DFT results

HSE06 on r2SCAN geometries predicts that an O atom (bonded to 1 Ga and 3 Zn; 3.59 Å from the defect) at an O vacancy holding one H (charge -1; as H on metal; the missing O was bonded to 1 Ga and 2 Zn; nearest metals Zn at 1.8 Å, Zn at 2.5 Å, Ga at 2.7 Å, Zn at 3.4 Å and Ga at 3.8 Å) in amorphous InGaZnO4 with a low mass density of 5.53 g cm⁻³ (remark: such values missed their lab check; a learned potential made the glass; metals trap two of the electrons, and in HSE06 such forms are almost never as stable as charge +1) has a ¹⁷O quadrupolar coupling constant C_Q of 1.90 MHz.